Simulation summary

[DFT (PBEsol)] triclinic In7 O32 Pd1 S1 V7 in P1, No. 1: shear modulus = 40 GPa, Young's modulus = 102 GPa
[r2SCAN+rVV10] Na4In2Te3 in R-3m, (01-12) surface: surface energy = 0.27 J/m²
[r2SCAN meta-GGA] Sc3Zr6C8 in P1: largest atomic moment = 0.04 μB, magnetisation = 0.05 T, size of the spin polarisation at Fermi level = 34 %
[HSE06 hybrid DFT] monoclinic S3 Se1 Si2 in P21/c, No. 14: computed least direct gap = 4.00 eV, computed band gap with spin-orbit coupling = 3.89 eV